First-principles data

At the PBEsol ΔSCF on HSE06 geometries level, an O atom (bonded to 1 H at 0.96 Å and 1 Ge at 1.73 Å with an angle of 117°; bonded to the added H; 2.0 Å into the amorphous GeO2 from the interface) at interstitial H (charge -1; 2.6 Å into the amorphous GeO2 from the interface) in a stack of Ge(001) with an overlayer of GeO<sub>2</sub> (remark: atoms' shifts narrowly missed their lab check; one small model of the interface; atoms move off their sites; the H stays a proton, with its electrons on the stack's own atoms) shows an O 1s core-level shift relative to the same atom in the defect-free structure of 0.83 eV, an O 1s chemical shift due to initial-state effects, relative to the same atom in the defect-free system of -0.33 eV and a final-state (screening) contribution to the O 1s binding energy shift relative to the same atom in the defect-free structure of 1.16 eV.
At the PBE0-D3(BJ) on r2SCAN+rVV10 geometries level, the reaction Ge-Ge + H2S → Ge-SH + H-Ge of one molecule with one Ge-Ge bond in a-GeSe (chosen typical bond 2.6 Å, attacked Ge 3×Se + 1×Ge, leaving Ge 2×Se + 1×Ge at 94°, 103° to the bond) (remark: the same calculation in r2SCAN+rVV10 missed its lab check on reaction energies; a learned potential made the glass; the attacked bond doesn't fully break) shows a reaction energy ΔE referenced to the isolated molecule and the bare glass, negative if favorable of 1.34 eV.
According to LC-ωPBE-D3(BJ)/SMD//B3LYP-D4, Hf–O bond cleavage by H<sub>3</sub>PO<sub>4</sub> in the hafnium silicate cluster model Hf(OSiH<sub>3</sub>)<sub>2</sub>(OH)-OSiH<sub>3</sub> in aqueous solution (3 additional explicit water molecules, 1 M etchant, alternative to the lowest pathway found, incoming group binds to the metal first) (remark: this method missed its lab check; rough, as a constrained structure stands in for a saddle; the metal has fewer neighbors than in many solids, so may react far more easily than its film; the metal may hold too few waters; ωB97M-V's barriers on metals are below measured ones; forms with a further bridge, which can be much lower, were left out) has a Δ‡G at 25 °C (greatest increase from the reactants or any preceding local minimum) of 59.2 kJ mol⁻¹.
At the HSE06 on r2SCAN geometries level, an O atom (bonded to 3 Ga; 2.70 Å from the defect) at an O vacancy holding one H (charge +1; as H on metal; the missing O was bonded to 2 Ga and 1 Zn; nearest metals Ga at 1.8 Å, Zn at 2.1 Å, Ga at 2.7 Å, Ga at 3.6 Å and Ga at 3.6 Å) in amorphous Ga-Zn oxide (Ga:Zn = 2:1) (remark: such values missed their lab check; a learned potential made the glass) shows a C_Q (e²qQ/h) of ¹⁷O of 6.46 MHz.
According to HSE06, Si on C's site near the interface of SiO2 on 4H-SiC(11-20) (2.0 Å into the 4H-SiC from interface 1, at a site bonded to 4 Si) (remark: one site in one model; one charge is only metastable; includes a wider rearrangement of the stack; this method missed its lab check) has an optical charge-transition level from charge -2 to -1, relative to the 4H-SiC VBM of 2.84 eV, a reorganization energy in the final charge state, q = -2 → -1 of 0.61 eV and a 1D configuration coordinate offset ΔQ, charge states -1/-2 of 1.8 amu^½ Å.
According to ωB97M-V/C-PCM//B3LYP-D4, the aqueous cleavage of the Si-Si bond of SiH-Si at a corner of a ten-atom silicon cage capped with H, as on a (111) face (a cluster model of silicon), by OH⁻ with N(CH<sub>3</sub>)<sub>4</sub>⁺ (microsolvated by 3 additional H2O, c(preassociated etchant) = 1 mol/L, associative path) (remark: this method missed its lab check) has a Δ‡G at 25 °C (greatest increase from the reactants or any preceding local minimum) of 44.9 kJ mol⁻¹ and a log10 of the per-bond transition state theory rate in s⁻¹ at 25 °C with 1 M preformed etchant complex of 4.9.
At the PBEsol ΔSCF on r2SCAN geometries level, a pair made of Si at a substitutional site and Li at an interstitial site in Ge (germanium) (at the measured lattice, charge +1, atom: Ge with 3 Ge at 2.44 to 2.50 Å, 1 Si at 2.45 Å and 1 Li at 2.53 Å, 2.4 Å from the defect) (remark: such values missed their lab check; one k-point can split like atoms by about 0.3 eV) shows a Ge 2p core-level binding energy shift from the defect-free crystal of 0.31 eV.
At the binary-encounter-Bethe (BEB) theory on G0W0 levels//ωB97X-D3(BJ) level, gaseous InCp (name: (cyclopentadienyl)indium) (remark: not checked against measurements) shows an electron-impact ionisation rate coefficient for Maxwellian electrons at kT = 2 eV of 1e-15 m³/s, an electron-impact ionisation rate coefficient for Maxwellian electrons at kT = 3 eV of 6.1e-15 m³/s, an electron-impact ionisation rate coefficient for Maxwellian electrons at kT = 5 eV of 3.1e-14 m³/s and an electron-impact ionisation rate coefficient for Maxwellian electrons at kT = 10 eV of 1.3e-13 m³/s.
At the LAK on r2SCAN geometries level, an O atom (bonded to 1 In, 1 Ga and 1 Zn; 3.98 Å from the defect) at two interstitial H from a split H2 (charge 0; as one H on metal and a hydroxyl; the metals nearest to either H are Zn at 1.7 Å, Zn at 1.8 Å, Zn at 2.2 Å, In at 2.6 Å and In at 2.8 Å) in a-InGaZnO (In:Ga:Zn = 2:1:3) (remark: such values missed their lab check; a learned potential made the glass; the sign means little, as η is near 1) shows a C_Q (e²qQ/h) of ¹⁷O of -3.93 MHz.
According to optB88-vdW//rev-vdW-DF2, the reaction CH3CH2OH* → CH3CH2O* + H* on Pt(111) (remark: the same calculation in rev-vdW-DF2 missed its lab check) has a forward activation barrier from the adsorbed reactant of 0.88 eV and a transition-state energy relative to the gas-phase reactant of 0.15 eV.
At the HSE06 level, interstitial Si near the interface of HfO2/SiO2 on Si(001) (2.6 Å into the amorphous SiO2 from interface 1, the upper (001) face of Si against SiO2, bonded to 2 O at charge +2, bonded to 1 O + 2 Si at charge -2) (remark: one site in one model; one charge is only metastable; its depth differs with its charge; this method missed its lab check; includes rebonding) shows a defect level for the vertical transition from charge +2 to +1, measured from the silicon valence band edge of 0.35 eV, a reorganization energy in the final charge state, q = +2 → +1 of 0.82 eV and a 1D configuration coordinate offset ΔQ, charge states +2/+1 of 17.2 amu^½ Å.
According to PBEsol ΔSCF on HSE06 geometries, a Ga atom (bonded to 3 N at 1.96 to 1.98 Å; 1.9 Å from the defect's centre; 5.8 Å into the Al0.25Ga0.75N from the interface at the metal face (0001) of Al0.25Ga0.75N) at an N vacancy (charge +1; 5.8 Å into the Al0.25Ga0.75N from the interface at the N face (000-1) of Al0.25Ga0.75N) in a stack of Al<sub>0.25</sub>Ga<sub>0.75</sub>N capped with Si<sub>3</sub>N<sub>4</sub> on its polar surfaces (remark: atoms' shifts narrowly missed their lab check; one small model of the interface) has a Ga 2p core-level shift relative to the same atom in the defect-free structure of 0.22 eV, a Ga 2p chemical shift due to initial-state effects, relative to the same atom in the defect-free system of 0.62 eV and a final-state (screening) contribution to the Ga 2p binding energy shift relative to the same atom in the defect-free structure of -0.40 eV.
According to HSE06 on r2SCAN geometries, an O atom (bonded to 1 In and 3 Ga; 3.17 Å from the defect) at interstitial H (charge -1; as a hydroxyl; nearest metals Ga at 2.5 Å, In at 2.7 Å, Ga at 2.8 Å, Ga at 3.0 Å and In at 3.1 Å) in amorphous indium gallium oxide with an atomic In:Ga ratio of 1:2 (remark: such values missed their lab check; a learned potential made the glass; metals trap two of the electrons, and in HSE06 such forms are almost never as stable as charge +1) has a C_Q (e²qQ/h) of ¹⁷O of 2.68 MHz.
According to RPBE, As impurity at the bcc-Mo Σ19(116)[1-10] STGB (0.61 nm² per solute atom) (remark: the same calculation in r2SCAN missed its lab check) has a ΔE<sub>seg</sub> for the most stable segregation site, bulk Mo substitutional reference (negative = attractive) of -1.67 eV.
According to HSE06 ΔSCF on r2SCAN+rVV10 geometries, a surface Si atom (bonded to 3 O, and to N of the adsorbate; 1.8 Å below the adsorbate-free surface's top heavy atom) beside reacted ZrCp(NMe2)3 (split into C9H17FN2Zr (with F from the slab, with no bond to the surface) and C2H6N (on Si)) on α-cristobalite SiO2(101) with 4.9 F per nm² (coverage 0.61 per nm²) (remark: its lab check passed, but had no case like this; other products may be lower) has a Si 2p3/2 core-level binding energy (CLBE, from the surface's pre-adsorption vacuum level, aligned to one measured peak) of 108.84 eV and a ΔBE(Si 2p3/2) vs. the substrate peak of -1.00 eV.
According to r²SCAN, interstitial S at the 90° Shockley partial in Si (silicon) in Fd-3m, #227 (Burgers vector 1/6⟨112⟩, line along ⟨110⟩, glide plane (111), core structure: glide set, with the single-period reconstruction, one defect per 15.4 Å of line) has a d<sub>min</sub>(S–X) in bulk, X = any neighboring atom, charge state 0 of 2.10 angstrom, a Löwdin charge of S in the bulk, charge state 0 of -0.22 e and a V<sub>rel</sub> in bulk (charge state 0) of 18.8 Å^3.
At the HSE06 level, N on As's site next to Si on Ga's site in zinc-blende GaAs in F-43m (charge 0, spin 1/2, about Cs symmetry, nucleus: Ga with 1 N at 2.16 Å and 3 As at 2.50 to 2.51 Å, 3.34 Å from the atom with the most spin, mean of 2 alike) (remark: this charge is never the stable one; probably depends on the cell's size) shows a Voronoi atomic spin population ρ of 0.073 electrons, an integrated s spin density inside the atomic PAW sphere of 0.036 electrons, an integrated p spin density inside the atomic PAW sphere of 0.020 electrons and a N<sub>d</sub>↑ − N<sub>d</sub>↓ in the atom's PAW sphere of 0.001 electrons.
According to optB88-vdW//rev-vdW-DF2, Rh(CH2CHCHCH2)Cp adsorbed on Rh(111) precovered with 12.7 H per nm² (1.57 nm² cell) (remark: the same calculation in rev-vdW-DF2 missed its lab check on clean surfaces) has a formation energy (against Rh(CH2CHCHCH2)Cp(g)) of -1.96 eV and a ΔΔE_ads vs. clean surface (positive = weaker binding) of 0.84 eV.
At the PBEsol on r2SCAN geometries level, a Sn dopant on a Sc site in ScAl in Pm-3m, #221 (remark: not checked against measurements; may not be converged with the cell's size) shows a dissolution energy of Sn with elemental bulk Sn and Sc as reference states of 1.40 eV.
According to rev-vdW-DF2//r2SCAN+rVV10, trisilylamine adsorbed on β-Si3N4(0001) with 6.0 OH and 6.0 NH per nm² (coverage 0.67 per nm², intact) (remark: not checked against measurements; the surface is metastable, as it has a lower form) has an adsorption energy, defined as E(adsorbate/surface) − E(surface) − E(free adsorbate) of -0.48 eV.
According to DD-PBE0 + transition-state theory with r2SCAN prefactors, substitutional F on the O site in amorphous In-Zn-O (In:Zn = 5:1) (site-averaged value) (remark: a learned potential made the glass; not checked against measurements; a lower hop is often missed; one hop doesn't show how mobile it is) has a log10 ν for the lowest-barrier F move to another site, ν in s⁻¹, q = +1, at 100 °C of -8.4, a log10 ν for the lowest-barrier F move to another site, ν in s⁻¹, q = +1, at 250 °C of -2.4 and a log10 ν for the lowest-barrier F move to another site, ν in s⁻¹, q = +1, at 400 °C of 0.9.
At the LAK on r2SCAN geometries level, a Zn atom (bonded to 4 O at 1.89 to 2.11 Å) (the highest in coupling of 3 such) in amorphous gallium zinc oxide with an atomic Ga:Zn ratio of 1:5 (defect-free, melt-quenched sample 3) (remark: such values missed their lab check; a learned potential made the glass) shows a C_Q(⁶⁷Zn) of 26.0 MHz.
At the r2SCAN+rVV10 level, the reaction Se-Se + CH3OH → Se-OCH3 + H-Se of one molecule with one Se-Se bond in a-GeSe<sub>2</sub> (at one 2.31 Å bond picked for a low product, with the attacked Se bonded to 1 Se and 1 Ge, and the leaving Se to 1 Se and 1 Ge at an angle of 108° to the bond, before the molecule comes) (remark: a learned potential made the glass) shows a Bader charge on the attacked Se atom of -0.20 e and a QTAIM charge of the leaving Se atom of -0.17 e.
According to r2SCAN+rVV10, a single F atom adsorbed on Ir(100) has a shortest distance to an Ir atom at the most stable adsorption site of 2.10 angstrom, a z<sub>ad</sub> − z<sub>top</sub>(clean) at the lowest-energy site of 1.59 angstrom, an atoms-in-molecules (AIM) charge at the lowest-energy site of -0.61 e and an unsigned Hirshfeld spin moment of the adatom in its ground-state adsorption site of 0.00 μ_B.
According to ωB97X-D3(BJ), the vapor-phase ligand redistribution IrCl(CO)<sub>3</sub> + Al(N(CH<sub>3</sub>)<sub>2</sub>)3 → Ir(N(CH<sub>3</sub>)<sub>2</sub>)(CO)<sub>3</sub> + Al(N(CH<sub>3</sub>)<sub>2</sub>)2Cl has a reaction entropy change ΔS at 298 K and a pressure of 1 bar of 9.9 J/(mol K) and a vibrational zero-point term in Δ<sub>r</sub>H of 2.1 kJ mol⁻¹.
According to r²SCAN, diffusion of the pair of substitutional Mg and a vacancy on Si sites along the (114)[1-10] symmetric tilt grain boundary in C11b MoSi2 (remark: not checked against measurements; may be too low, as the bulk's cell is small) has a migration barrier in the easiest direction minus the bulk's, plus the segregation energy of -2.52 eV.
At the r2SCAN+rVV10 level, the reaction In(CH3)3(g) → In(CH3)2* + CH3* (dissociative adsorption; In(CH3)2 goes to the P atom and CH3 to the In atom) at two bonded surface atoms (bare In and bare P) on clean InP(111)A-2×2 (1.80 nm² cell) (remark: not checked against measurements) shows an E<sub>ads</sub> before reaction (negative = bound) of -0.99 eV and a reaction energy from separated reactants to product of -1.77 eV.
According to rev-vdW-DF2, SiCl<sub>3</sub>N(CH<sub>3</sub>)<sub>2</sub>(ads) → SiCl<sub>2</sub>N(CH<sub>3</sub>)<sub>2</sub>(ads) + Cl(ads) on NiSi(010) (Ni/Si termination, b < a < c) (remark: not checked against measurements) has a reaction energy relative to isolated adsorbed species, without coadsorbate interactions of -1.43 eV.
At the LDA on r2SCAN+rVV10 geometries level, the Rh(111)/Pca2_1-Hf<sub>0.5</sub>Zr<sub>0.5</sub>O<sub>2</sub>(111)/Rh(111) junction in short circuit (6 cation planes thick, ordered alloy, fcc Rh strained to fit the film, abrupt single-domain model, polarization counted from cubic fluorite, with 1 O added for each outermost cation at its top interface, polarized toward the top interface) (remark: not checked against measurements; includes any change in the interface's reconstruction) shows an oxidation energy of the stoichiometric interface (relative to O<sub>2</sub> at 0 K, uncorrected) of -2.17 eV per O added.
At the r2SCAN with HSE06 band edges level, interstitial Co in hexagonal La2O3 in P-3m1 (remark: a lower state may be missing; less sure for a partly filled d or f shell; r2SCAN misplaces the host's 4f levels; an unsure finite-size correction; the carriers may be the host's own; a charge may not be stable; the host's gap may be too narrow) shows a charge-state transition level (4+/5+) referenced to the VBM of 0.36 eV and a charge-state transition level (4+/5+) under the CBM of 4.93 eV.
At the HSE06 level, a pair made of a La dopant on a Hf site and a Lu dopant on a Hf site in monoclinic hafnium dioxide (charge -1, spin 1/2, about C1 symmetry, nucleus: La with 7 O at 2.24 to 2.45 Å, part of the defect, 2.3 Å from the atom with the most spin) (remark: this charge is never the stable one; the isotropic part lacks core polarization) shows a principal ¹³⁹La hyperfine coupling of smallest magnitude of 120 MHz, a middle eigenvalue of the ¹³⁹La hyperfine interaction tensor (ordered by absolute value) of 121 MHz and a ¹³⁹La A-tensor principal component (largest in magnitude) of 276 MHz.
According to LAK on r2SCAN geometries, an O atom (bonded to 4 Zn; 3.29 Å from the defect) at interstitial H (charge -1; as a hydroxyl; nearest metals Zn at 2.5 Å, Zn at 2.5 Å, Zn at 2.5 Å, Zn at 2.8 Å and Ga at 3.2 Å) in a-InGaZnO (In:Ga:Zn = 1:1:4) (remark: such values missed their lab check; a learned potential made the glass; it may ionize in a larger cell; metals trap two of the electrons, and in HSE06 such forms are almost never as stable as charge +1) has a C_Q (e²qQ/h) of ¹⁷O of -1.39 MHz.